Co3Al8 in C2/m, (100) surface, 12.1 Å film; PET-OMat-S (machine-learned potential); surface energy: 0.95 J/m²
Ga3AsSb2 in P3m1, Mg substituting for Ga (next to 3 As and 1 Sb), 1 in 12; PET-OMAD-S (machine-learned potential); substitution energy: -0.20 eV
orthorhombic Sr₂CuO₃ in Immm, (001)-oriented surface, 12.5 Å film; DFT (PBE) (remark: doubtful: it includes the strain energy of another functional's geometry); surface energy: 0.53 J/m²
hexagonal SiC in P6̄m2, two-dimensional (2D) nanosheet, 1 layer; DFT-LDA; cleavage energy: 0.29 J/m²
orthorhombic CaMgSi in Pnma, neutral antisite magnesium on the calcium sublattice (Mg_Ca), 24-atom cell; DFT (PBEsol); mean outward shift of the defect site's first shell of neighbours: -0.033 Å; largest shift of a host atom: 0.069 Å
C16 Zr₂Ni in I4/mcm; PW91; density of states within about 0.4 eV of the Fermi level: 1.172 states/eV per atom
trigonal NbWS₃Se in P3m1, under +2% of biaxial strain in the (0001) plane; PBE+D3(BJ); lattice constant a: 3.315 Å; lattice constant c: 12.12 Å
WMoS2Te2 in P3m1, neutral Mo vacancy, 24-atom cell, from the pure elements; r2SCAN+rVV10 (remark: doubtful: it includes the strain energy of another functional's geometry); formation energy: 4.12 eV